LiIn2BiSeS in Imm2 by LDA (remark: doubtful: it includes the strain energy of another functional's geometry) → energy of mixing from LiIn2BiSe2 and LiIn2BiS2 in the I-4m2 structure 1.805 meV/atom